Calculated properties

With DFT-PBEsol, we obtain for w-BN (space group P63mc) (+1.5% uniaxial strain along [11-20]) an E$_{strained}$ − E$_{unstrained}$ of 3.700 meV/atom and a σ$_{uniaxial}$ (tensile > 0) of 13.26 GPa. With r2SCAN+D3(BJ), we obtain for LaSi$_{6}$ (space group Cmcm, No. 63) (remark: doubtful: it includes the strain energy of another functional's geometry) a ΔH$_{f}$ of -0.15 eV atom⁻¹. With PBE+U, we obtain for CoAs$_{3}$O$_{9}$ (space group Cc, No. 9) a magnetization M of 0.00 μB/atom. Calculations on TlGaCl2Br2 (space group C2/m) with rev-vdW-DF2 yield a length of lattice vector a of 11.53 Å, a b-axis length of 3.717 Å, a cell length c of 8.201 Å, a density ρ of 5.158 g/cm^3, a mean distance to the closest neighbouring atom of 2.598 Å and a conventional unit cell angle β of 112.3 °. Calculations on Ni$_{2}$Co$_{2}$RuSi$_{10}$ (space group R3m, No. 160) ([1$\bar{1}$00] axis strained uniaxially by -3%) with DFT-PBEsol yield a density of electronic states g(E) within roughly 0.4 eV on either side of the Fermi level of 0.262 states/eV per atom, an E$_{strained}$ − E$_{unstrained}$ of 5.534 meV/atom and a σ$_{uniaxial}$ (tensile > 0) of -5.056 GPa. With DFT-PBEsol, we obtain for GaTiLa$_{2}$O$_{6}$ (space group P4/mmm, No. 123) a ΔH$_{f}$ of -2.99 eV atom⁻¹. Calculations on VNaPO$_{5}$ (space group C2/c, No. 15) (ferromagnetic configuration) with DFT-r2SCAN yield a magnetization M of 0.12 μB/atom. Calculations on ZnCd$_{3}$Se$_{4}$ (space group R$\bar{3}$m, No. 166) with DFT-PBEsol yield a V/N of 21.3 Å^3/atom.